the reaction CH3C(CH)O* + O* → CH3C(C)O* + OH* on Co(0001) was studied in optB88-vdW//rev-vdW-DF2 (remark: not checked against measurements), where its ΔE_rxn (species adsorbed separately) equals 0.44 eV.
a symmetric TiN(001)/a-Ta2O5/TiN(001) capacitor structure (at interface 1) was studied in hybrid DFT (HSE06) (remark: one small model of the interface; this method failed its lab check), where its electron injection barrier from the gate Fermi level into the oxide conduction band equals 0.53 eV.
solid GeBr4 (molecular crystal, space group P21/c, 4 formula units per primitive cell) was studied in r2SCAN-D4//rev-vdW-DF2 (remark: the same calculation in rev-vdW-DF2 missed its lab check on differences between like compounds), where its ΔE_sub (static, no vibrations) equals 53.7 kJ/mol, its sublimation enthalpy ΔH_sub at 298 K equals 48.8 kJ/mol and its static sublimation energy (D4 dispersion term only) equals 35.3 kJ/mol.
Within ωB97M-V//ωB97X-D3(BJ), the gas-phase dissociative ionization e⁻ + BBr3(NCMe) → BBr3 + MeCN⁺ + 2 e⁻ (NCMe: acetonitrile) (remark: not checked against measurements) is found to have a minimum energy thermochemically required for the reaction at 0 K of 12.32 eV.
A rhodium-on-silicon substitution in TiSi2 [No. 70] was studied in DFT (r2SCAN) (remark: not checked against measurements), where its dissolution energy of Rh with elemental bulk Rh and Si as reference states equals 0.89 eV.
Within DFT (LDA), Sc/Mo co-substituted anatase TiO2 with 2 Sc and 1 Mo on the Ti sublattice per 8 f.u. (lowest-energy configuration found, zero stress, space group Cm, ideal anatase axes with a ≤ b) (remark: the same calculation in PBEsol on the r2SCAN+rVV10 structure missed its lab check) is found to have an ion-clamped dielectric constant in the a direction of 6.32, an ε_∞ (E ∥ b) of 6.17 and a high-frequency dielectric constant along c of 5.80.
Within HSE06 ΔSCF on r2SCAN+rVV10 geometries, a C atom (in C4H8O; bonded to 3 H and C) of reacted butanal (turned into C5H11O (with CH3 from the slab, on Si)) on amorphous SiO2 with 4.1 Si-CH3 per nm² (coverage 0.69 per nm²) (remark: its lab check passed, but had no case like this; one small patch, and a learned potential made the glass; other products may be lower) is found to have a C 1s binding energy (referenced to the vacuum level of the adsorbate-free surface, calibrated to one measured line) of 289.74 eV.
An In atom (bonded to 5 O; 3.58 Å from the defect) at interstitial H (charge -1; as a hydroxyl; nearest metals In at 2.5 Å, Zn at 2.5 Å, In at 2.9 Å, Zn at 3.0 Å and In at 3.2 Å) in non-crystalline In–Ga–Zn oxide with [In]:[Ga]:[Zn] = 2:2:1 was studied in HSE06 on r2SCAN geometries (remark: such values missed their lab check, which had only other elements; a learned potential made the glass; metals trap two of the electrons, and in HSE06 such forms are almost never as stable as charge +1; includes a lasting rearrangement of the glass), where its QCC C_Q for In-115 equals 217 MHz.
Within RPBE ΔSCF on r2SCAN+rVV10 geometries, a C atom (bonded to 2 H, C and Si) of gaseous trimethoxy(propyl)silane (Si(nPr)(OMe)3) (molecule in vacuo) is found to have a C 1s core ionization energy (vacuum-level reference, calibrated using one measured peak) of 289.75 eV and a C 1s CLS relative to C coordinated to 4 H in an isolated CH4 molecule of -1.09 eV.
Within DFT (r2SCAN), an In atom (bonded to 4 O and 1 H; to 5 O without the defect; 1.91 Å from the defect) at an O vacancy holding two H (charge 0; as two H on metals; the missing O was bonded to 2 In, 1 Ga and 1 Zn; nearest metals Ga at 1.7 Å, Zn at 2.0 Å, In at 2.2 Å, In at 2.6 Å and Zn at 3.3 Å) in amorphous InGaZnO4 (cooled at 3 K/ps) (remark: not checked against measurements; a learned potential made the glass; with the core hole its sign may differ) is found to have an initial-state contribution to the In 1s binding energy shift from the average over In atoms in the defect-free film of 0.57 eV and an initial-state chemical shift of the In 1s XPS binding energy from the same atom's defect-free value of 0.53 eV.
Ge-substituted Hf0.5Zr0.5O2 (monoclinic, P21/c) with a Ge cation fraction of 6.25% (0% biaxial strain relative to the polar phase's (111) plane, lowest-energy orientation for this phase, one Hf15Zr15Ge2O64 SQS cell) was studied in DFT (LDA) (remark: not checked against measurements; the monoclinic phase is strongly distorted), where its energy relative to the polar o-phase (Pca2_1) film equals 28.6 meV per formula unit.
A C atom (bonded to H and 2 C; one of 5 alike) of intact adsorbed aniline on hydroxylated monoclinic ZrO2(-111), with 4.5 bridging OH per nm² (coverage 0.75 per nm²) was studied in r2SCAN+rVV10 (remark: a bond of the surface opens), where its bond length d(C-H) equals 1.08 Å, its length of the shortest carbon–carbon bond equals 1.39 Å, its longest C–C bond length equals 1.40 Å and its height along the surface normal, measured from the adsorbate-free slab's topmost heavy atom equals 1.8 Å.
Randomly located nitrogen vacancy defects (V_N) in HfN [No. 225] (5.8 defects per 100 lattice sites, i.e. 12% of the N sublattice) was studied in r2SCAN on PBEsol geometries, where its approx. Hf share of PDOS(E_F) equals 85 % and its approx. N share of PDOS(E_F) equals 15 %.
Mo(CO)6 adsorbed on a full inhibitor layer of benzotriazole (bound by benzotriazole → C6H5N3*; 2.0 per nm²) on bare Mo(110) (1.54 nm² cell) was studied in optB88-vdW//r2SCAN+rVV10 (remark: not checked against measurements), where its adsorption energy of the intact molecule, negative when bound equals -0.70 eV.
SiMe3Cl adsorbed on bare monoclinic HfO2(001) (coverage 0.95 per nm², intact) was studied in RPBE-D3//r2SCAN+rVV10 (remark: not checked against measurements; the surface is metastable, as it has a lower form; at best metastable, as a reacted form is lower in r2SCAN+rVV10; a bond of the surface opens), where its electronic adsorption energy ΔE_ads, exothermic negative equals -0.99 eV.
an antiparallel PtSe2 bilayer undergoing an interlayer translation from the AbC AcB to the AbC BaC registry (sites labeled bottom to top, uppercase for anions and lowercase for cations) was studied in r2SCAN+rVV10, where its lattice constant (fixed at the monolayer value) equals 3.687 Å.